Task: estimate the PBE result for a (001)-oriented surface of fcc In (t_film = 21.6 Å) (remark: doubtful).
Answer: density of states within about 0.2 eV of the Fermi level 0.488 states/eV per atom